With r²SCAN, we obtain for intermetallic In2Al in P2_1/m, No. 11 an atomic volume of 23.1 Å3/atom.
Calculations on GeMoO4 in I4_1md, No. 109 with r2SCAN+U yield a formation energy from the elements of -1.95 eV/atom.